DFT results

With r2SCAN meta-GGA, we obtain for RhNi₂Si₃ (rhodium nickel silicide) (P4/mmm, #123) a volume of 11.6 A^3/atom.